MgCd in P3m1, +1.5% biaxial strain in the (0001) plane by PBE => unit cell dimension a 3.273 Å, unit-cell parameter c 14.69 Å, density ρ 4.997 g/cm³, average nearest-neighbor distance 3.068 Å, minimum first-shell distance around Mg 3.063 Å, longest Mg bond length in the first coordination shell 3.273 Å
trigonal CdZnS2 in P3m1, (0001) biaxial strain, ε = -4.5% by PBE => unit cell dimension a 3.826 Å, unit-cell parameter c 20.50 Å, density ρ 4.637 g/cm³, average nearest-neighbor distance 2.391 Å, minimum first-shell distance around S 2.327 Å, longest S bond length in the first coordination shell 2.528 Å